r²SCAN predicts that a neutral vacancy on the Rh sublattice in Li$_{2}$CuRhO$_{4}$ (P2/m, monoclinic) (32 atoms per supercell) has an average nearest-neighbor outward relaxation at the defect site of 0.235 Å and a maximum host-atom displacement Δr$_{max}$ of 0.508 Å.

r²SCAN predicts that a neutral vacancy on the Si sublattice (site 4 of 5) in SnSi$_{5}$C$_{2}$Ge$_{4}$ (P1, triclinic) (24 atoms per supercell) has an average nearest-neighbor outward relaxation at the defect site of -0.535 Å and a maximum host-atom displacement Δr$_{max}$ of 1.739 Å.

r²SCAN gives a neutral vacancy on the P sublattice (site 3 of 3) in In$_{7}$NP$_{6}$ (Imm2, orthorhombic) (28 atoms per supercell) an average nearest-neighbor outward relaxation at the defect site of -0.200 Å and a maximum host-atom displacement Δr$_{max}$ of 0.625 Å.

r²SCAN gives a neutral vacancy on the Zr sublattice in ordered Hf$_{0.75}$Zr$_{0.25}$O$_{2}$ (Pm, monoclinic) (48 atoms per supercell) an average nearest-neighbor outward relaxation at the defect site of 0.116 Å and a maximum host-atom displacement Δr$_{max}$ of 0.272 Å.

HSE gives a neutral Nb-on-Sc antisite in Sc2AlNbO7 (Cm) (33-atom cell) an average nearest-neighbor outward relaxation at the defect site of 0.020 Å and a maximum host-atom displacement Δr$_{max}$ of 0.147 Å.

r²SCAN gives a neutral vacancy on the Al sublattice in HfTi$_{4}$Al$_{2}$C$_{3}$ (R$\bar{3}$m, rhombohedral) (40 atoms per supercell) an average nearest-neighbor outward relaxation at the defect site of 0.011 Å and a maximum host-atom displacement Δr$_{max}$ of 0.074 Å.

rVV10 predicts that a neutral Te vacancy (site 5 of 6) in Ge3BiGaTe6 (Cm) (33-atom cell) has an average nearest-neighbor outward relaxation at the defect site of 0.415 Å and a maximum host-atom displacement Δr$_{max}$ of 0.429 Å.

r²SCAN predicts that a neutral vacancy on the Sc sublattice in Sc$_{4}$Ru$_{3}$In (P4/mmm, tetragonal) (32 atoms per supercell) has an average nearest-neighbor outward relaxation at the defect site of -0.130 Å and a maximum host-atom displacement Δr$_{max}$ of 0.917 Å.

r²SCAN gives a neutral Ba-on-Al antisite (5-fold site) in BaAuAl$_{6}$ (P4/mmm, tetragonal) (32 atoms per supercell) an average nearest-neighbor outward relaxation at the defect site of 0.713 Å and a maximum host-atom displacement Δr$_{max}$ of 0.930 Å.

r²SCAN predicts that a neutral vacancy on the O sublattice (site 3 of 3) in gamma-dipotassium carbonate (24 atoms per supercell) has an average nearest-neighbor outward relaxation at the defect site of -0.182 Å and a maximum host-atom displacement Δr$_{max}$ of 0.210 Å.

r²SCAN gives a neutral vacancy on the N sublattice in Mg$_{2}$Zr$_{4}$CN (P$\bar{3}$m1, trigonal) (32 atoms per supercell) an average nearest-neighbor outward relaxation at the defect site of 0.062 Å and a maximum host-atom displacement Δr$_{max}$ of 0.067 Å.

r²SCAN predicts that a neutral Ni-on-Ge antisite in Sr2NiGe (R3m) (28-atom cell) has an average nearest-neighbor outward relaxation at the defect site of -0.020 Å and a maximum host-atom displacement Δr$_{max}$ of 0.062 Å.